formula; symmetry; system; measured; functional; formation energy [eV/atom]
cubic U₄Os₇Si₆; Im3̄m, No. 229; nonmagnetic calculation; -; r2SCAN meta-GGA; -0.57
rhombohedral silver nitrate; R3̄c, No. 167; -; AgNO3 (Pbca): formation enthalpy = -124.4 kJ/mol (298 K); HSE06 hybrid DFT; -0.26
triclinic Ba₁₆MoTe₇O₄₀; P1̄, No. 2; -; -; r²SCANh; -2.31
monoclinic Ag₂HgGeTe₂S₂; C2, No. 5; -; -; r2SCAN meta-GGA; -0.18
orthorhombic Sc₂TaN₃; Pnma, No. 62; -; -; r2SCAN meta-GGA; -1.89
monoclinic LiErO₂; P2₁/c, No. 14; -; -; r2SCAN meta-GGA; -3.23
CaY2Te4; C2/m; -; -; r²SCAN+rVV10; -1.75
CaSbO3; P21/c; -; -; HSE06 hybrid DFT; -2.02
LiH9C5O2; P21/c; -; -; r²SCAN+rVV10; -0.56
AgCuGeSe3; Cc; -; -; r2SCAN meta-GGA; -0.26
TbRuGa3; Pm-3m; -; -; r2SCAN meta-GGA; -0.64
orthorhombic magnesium tantalate; Pbcn, No. 60; -; -; PBE0; -2.99
orthorhombic Sc₂ZrO₅; Pnma, No. 62; -; -; HSE06 hybrid DFT; -3.54
triclinic Pb₄TiO₁₀; P1̄, No. 2; -; -; r2SCAN meta-GGA; -1.40
tetragonal ZrVSi; P4/nmm, No. 129; -; -; r2SCAN meta-GGA; -0.81
tetragonal ordered Sc₃.₅In₁.₅N; I4/mmm, No. 139; -; -; r2SCAN meta-GGA; -1.09
δ-strontium metasilicate; -; -; SrSiO3 (C2/c): formation enthalpy = -371.2 kcal/mol (single crystal, 298 K); r2SCAN meta-GGA; -3.25
Pb2O3; P21/c; -; formation enthalpy = -491.7 kJ/mol, or -1.019 eV/atom (298 K); r2SCAN meta-GGA; -1.09
trigonal NaVTeO₆; P3̄1c, No. 163; -; -; r2SCAN meta-GGA; -1.77
orthorhombic TiW₂Re; Immm, No. 71; -; -; GGA-PBEsol; -0.22
tetragonal BeZn₁₅Ge₁₆P₃₂; I4̄, No. 82; -; -; r2SCAN meta-GGA; -0.29
rhombohedral Mn₂Se₃; R3̄, No. 148; -; -; r2SCAN meta-GGA; -0.76
orthorhombic BaMgO₂; Cmcm, No. 63; -; -; r2SCAN meta-GGA; -2.79
orthorhombic MoCo₂; Cmcm, No. 63; -; -; r2SCAN meta-GGA; 0.18